Computed values

Formula  Space group  Case  Functional  Remark  Result
lanthanum rhodate  Pnma, orthorhombic  rhodium vacancy, growth conditions giving the lowest defect formation energy  r2SCAN with HSE06 band edges  further charges may be stable  defect formation energy at the valence band maximum (q = -2) 3.26 eV; defect formation energy at the valence band maximum (q = -3) 3.73 eV
CaSb2Zn2  P-3m1, trigonal  carbon-for-antimony substitution, growth conditions giving the lowest defect formation energy  r2SCAN+rVV10 with HSE06 band edges  -  defect formation energy at the valence band maximum (q = 0) 2.57 eV; defect formation energy at the valence band maximum (q = -1) 2.58 eV
Mg2HfO4  C2/m  O vacancy, site 4i at 0.16 0 0.32, in the growth that favours it most  r2SCAN with HSE06 band edges  further charges may be stable  defect formation energy at the valence band maximum (q = +2) -5.78 eV; defect formation energy at the valence band maximum (q = +1) -2.70 eV; defect formation energy at the valence band maximum (q = 0) 1.25 eV
AsCuGeS  R3m, rhombohedral  arsenic vacancy, growth conditions giving the lowest defect formation energy  r2SCAN with HSE06 band edges  further charges may be stable  defect formation energy at the valence band maximum (q = -3) 3.10 eV
half-Heusler CoHfSb  -  carbon-for-antimony substitution, growth conditions giving the lowest defect formation energy  r2SCAN with HSE06 band edges  -  defect formation energy at the valence band maximum (q = +1) 5.50 eV; defect formation energy at the valence band maximum (q = 0) 5.68 eV; defect formation energy at the valence band maximum (q = -1) 6.08 eV
C2H10N2O6P2Zn2  P21/c, monoclinic  phosphorus vacancy, chemical potential limit: equilibrium with host decomposition phases  r2SCAN+rVV10 with HSE06 band edges  -  defect formation energy at the valence band maximum (q = +3) 7.15 eV; defect formation energy at the valence band maximum (q = +2) 6.26 eV; defect formation energy at the valence band maximum (q = +1) 6.97 eV; defect formation energy at the valence band maximum (q = 0) 8.01 eV; defect formation energy at the valence band maximum (q = -1) 10.82 eV; defect formation energy at the valence band maximum (q = -2) 14.61 eV
InGa2As3  Cc  Co on Ga's site, site 4a at 0.5 0.25 -0.0, in the growth that favours it most  r2SCAN+rVV10 with HSE06 band edges  -  defect formation energy at the valence band maximum (q = 0) 1.33 eV; defect formation energy at the valence band maximum (q = -1) 1.55 eV; defect formation energy at the valence band maximum (q = -2) 2.96 eV
RhGeTe  Pbca  Se on Te's site, in the growth that favours it most  r2SCAN with HSE06 band edges  -  defect formation energy at the valence band maximum (q = 0) 0.15 eV